DFT results

Within vdW-DF-cx, Au incorporated on the Ag sublattice (AuAg) in intermetallic AgGa$_{6}$Sn (P4/mmm) (1/4 substitution) (remark: doubtful: it includes the strain energy of another functional's geometry) is found to have a substitution energy of -0.29 eV.
Within HSE06, Mg incorporated on the In sublattice (MgIn) in intermetallic SrScPt$_{2}$In (I$\bar{4}$m2) (1/5 substitution) is found to have a substitution energy of 0.11 eV.
Cs incorporated on the K sublattice (CsK) (10-fold site) in K$_{5}$PdO$_{2}$Br (P4/mmm) (1/20 substitution) was studied in SevenNet-l3i5 (machine-learned potential), where its substitution energy equals 0.10 eV.
Within SCAN+rVV10, Mn incorporated on the Os sublattice (MnOs) in OsHCl$_{6}$ (C2/m) (1/4 substitution) (remark: doubtful: it includes the strain energy of another functional's geometry) is found to have a substitution energy of -1.96 eV.
Ag incorporated on the Pt sublattice (AgPt) (14-fold site) in intermetallic CaSc$_{2}$Pt$_{3}$ (P4/mmm) (1/12 substitution) was studied in LDA (remark: doubtful: it includes the strain energy of another functional's geometry), where its substitution energy equals 1.64 eV.
Within PBEsol, Sn incorporated on the In sublattice (SnIn) (12-fold site) in intermetallic ScPdIn$_{2}$ (C2/m) (1/16 substitution) is found to have a substitution energy of -0.14 eV.
Within SevenNet-0 (machine-learned potential), Hf incorporated on the Zr sublattice (HfZr) (site 2 of 2) in Zr$_{2}$Ta$_{2}$WC$_{5}$ (zirconium tantalum tungsten carbide) (Cm) (1/6 substitution) is found to have a substitution energy of -0.29 eV.
Bi substituting for Te (site 1 of 4) in a sheet of SnGeSb4Te8 (1 in 16) was studied in PET-OMat-S (machine-learned potential), where its substitution energy equals 1.09 eV.
Within LDA, In incorporated on the Ta sublattice ($\mathrm{In_{Ta}}$) in C15 TaV$_{2}$ (Fd$\bar{3}$m) (1/8 substitution) is found to have a substitution energy of 0.81 eV.
Within r2SCAN+D3(BJ)-ATM, Au incorporated on the Cd sublattice (AuCd) in α-caesium tetraiodocadmate (1/4 substitution) is found to have a substitution energy of 2.69 eV.
Se substituting for N (site 3 of 4) in Hf5Zr2C3N4 (Cm) (1 in 12) was studied in MACE-MPA-0 (machine-learned potential), where its substitution energy equals 3.33 eV.
Within MACE-MPA-0 (machine-learned potential), Cd incorporated on the Al sublattice (CdAl) in intermetallic Ag$_{4}$Cu$_{3}$Al (P3m1) (1/4 substitution) is found to have a substitution energy of 0.38 eV.
S incorporated on the O sublattice (SO) (next to 2 Bi and 1 In) in InBiO$_{4}$ (indium bismuth oxide) (Cmmm) (1/16 substitution) was studied in optB86b-vdW (remark: doubtful: it includes the strain energy of another functional's geometry), where its substitution energy equals 2.64 eV.
Within LDA, Cl incorporated on the S sublattice (ClS) in ordered Hf$_{2}$Se$_{0.5}$S$_{0.5}$ (P$\bar{6}$m2) (1/4 substitution) (remark: doubtful: it includes the strain energy of another functional's geometry) is found to have a substitution energy of 1.59 eV.
Within r2SCAN, Ge incorporated on the Ga sublattice (GeGa) in BaSbGaS$_{4}$ (P2$_{1}$/m) (1/4 substitution) (remark: doubtful: it includes the strain energy of another functional's geometry) is found to have a substitution energy of 2.16 eV.
Sb incorporated on the Se sublattice (SbSe) in ordered Mg$_{0.25}$Zn$_{0.75}$Se (P$\bar{4}$3m) (1/16 substitution) was studied in PBEsol, where its substitution energy equals 2.77 eV.